amorphous InGaZnO4, O atom (of a hydroxyl; neighbours Ga at 1.96 Å (which has 5 O), Zn at 2.12 Å (4 O), In at 2.40 Å (5 O); H at 0.996 Å; 1.0 Å from the defect) at interstitial H (charge +1; as a hydroxyl; nearest metals Ga at 2.5 Å, Zn at 2.6 Å, Zn at 2.7 Å, In at 2.7 Å and Zn at 3.1 Å); r²SCAN with half a core hole (remark: such values missed their lab check; a learned potential made the glass); shift of the onset of the O K-edge absorption (relative to the same atom without the defect) 2.17 eV; shift of the centroid of the O K-edge absorption (relative to the same atom without the defect) 1.13 eV